Calculated properties

iodine adatom on Si-terminated MoSi2(112) (tetragonal) bearing 4.0 preadsorbed N(CH3)2 groups per square nanometre, 1.24 nm² of surface per periodic cell; rev-vdW-DF2; net Bader charge on the adsorbate -0.45 e; work function change on adsorption 0.31 eV; highest harmonic wavenumber of the adsorbate 108 cm-1